{"compound": "ordered InGa0.5Al0.5O3", "space_group": "#146", "method": "PBEsol", "lattice constant a [Å]": 5.228, "c lattice constant [Å]": 13.74}
{"compound": "NbMoSe4 (niobium molybdenum selenide)", "space_group": "#187", "system": "W_Mo center, substituted fraction x = 1/4", "method": "optB88-vdW", "remark": "doubtful: it includes the strain energy of another functional's geometry", "substitution energy [eV]": 0.4}
{"compound": "(010)-oriented ordered Ga0.8Al0.2As surface", "space_group": "#8", "system": "4.0 Å thick film", "method": "LDA", "γ_surf [J/m^2]": 0.7}
{"compound": "skippenite (Bi2Se2Te)", "space_group": "#166", "system": "atomically thin sheet, 1-layer-thick film", "method": "PBE", "electron affinity [eV]": 4.5}
{"compound": "Cs2PdPt2Se4", "space_group": "Fmmm", "system": "(110) surface, 11.4 Å film", "method": "PET-OMat-S (machine-learned potential)", "γ_surf [J/m^2]": 0.6}
{"compound": "GeSSe", "space_group": "#9", "method": "r²SCAN", "remark": "doubtful: it includes the strain energy of another functional's geometry", "formation energy [eV/atom]": -0.4}
{"compound": "ordered Ga0.8Al0.2Sb", "space_group": "#160", "method": "PBEsol", "lattice constant a [Å]": 4.330, "c lattice constant [Å]": 52.96, "density [g/cm3]": 5.300, "mean NN distance [Å]": 2.648, "shortest interatomic distance [Å]": 2.644}
{"compound": "Si6Ge5Sn", "space_group": "#156", "method": "PBEsol0", "calculated largest eigenvalue gap in the neighborhood of the Fermi level [eV]": 0.961, "calculated energy gap between occupied and unoccupied states [eV]": 0.961}
{"compound": "SnSi4C5", "space_group": "Imm2", "system": "neutral C vacancy (next to 2 Si and 2 Sn), 30-atom cell", "method": "PBEsol", "remark": "doubtful: the moment doesn't fit the electron count, so bands are partly filled on this k-mesh", "total spin moment per cell [μ_B]": 1.591, "largest atomic spin magnetic moment [μ_B]": 0.142}
{"compound": "SnSiS2Se2", "space_group": "Pm", "method": "optB88-vdW", "remark": "doubtful: the gap is so narrow that the bands may be crossed or inverted", "calculated minimum direct band gap [eV]": 0.816}
{"compound": "Fe4Ni", "space_group": "I4/m", "method": "EAM (force field)", "softest optical mode frequency at q = 0 (negative if unstable) [cm-1]": 210.0}
{"compound": "WTaGe2Si2", "space_group": "#12", "method": "PBE", "formation energy [eV/atom]": -0.2}
{"compound": "AlCu2InO4", "space_group": "P-3m1", "system": "neutral Cu vacancy, 32-atom cell", "method": "PBE+U+D3", "remark": "doubtful: the moment doesn't fit the electron count, so bands are partly filled on this k-mesh", "total spin moment per cell [μ_B]": 0.568, "largest atomic spin magnetic moment [μ_B]": 0.137}
{"compound": "Al-Pb compound AlPb", "space_group": "#123", "method": "LAK", "mean atomic volume [Å³/atom]": 26}
{"compound": "(100)-oriented ordered Zr0.5Ti0.5O2 surface", "space_group": "#4", "system": "9.9 Å thick film", "method": "HSE06", "electron affinity [eV]": 4.2}
{"compound": "GaBNSb", "space_group": "R3m", "system": "(11-20) surface, 5.2 Å film", "method": "PBEsol", "density of states within about 0.2 eV of the Fermi energy [states/eV per atom]": 0.233}
{"compound": "Mo2CoS4 (molybdenum cobalt sulfide)", "space_group": "#12", "system": "(001) slab, 5.4 Å thick film", "method": "r²SCAN", "remark": "doubtful: it includes the strain energy of another functional's geometry", "γ_surf [J/m^2]": 1.8}
{"compound": "Ir2NiSi6", "space_group": "Immm", "system": "(100) surface, 5.9 Å film", "method": "LDA", "γ_surf [J/m^2]": 1.7}
{"compound": "Y-Pt-Cd compound YPtCd", "space_group": "#107", "system": "(110) slab, 12.9 Å thick film", "method": "LDA", "density of states within about 0.2 eV of the Fermi energy [states/eV per atom]": 0.488}
{"compound": "InAl3As4", "space_group": "Amm2", "system": "neutral In vacancy, 32-atom cell", "method": "LDA", "remark": "doubtful", "total spin moment per cell [μ_B]": 0.246, "largest atomic spin magnetic moment [μ_B]": 0.072}
{"compound": "(110)-oriented ordered Mg0.75Zn0.25S surface", "space_group": "#123", "system": "12.7 Å thick film", "method": "HSE06@PBE", "calculated band-gap energy [eV]": 2.4}
{"compound": "(001)-oriented face-centered cubic Pd surface", "system": "11.6 Å thick film", "experiment": "Pd (Fm-3m): work function = 4.99 eV (Richardson value, thermionic emission)", "method": "PBEsol", "work function φ [eV]": 5.2}
{"compound": "AlBNAs", "space_group": "#160", "method": "PET-OMAD-S (machine-learned potential)", "mean atomic volume [Å³/atom]": 12}
{"compound": "(010)-oriented AlGa2As2Sb surface", "space_group": "#8", "system": "8.4 Å thick film", "method": "PBE", "IP [eV]": 4.9}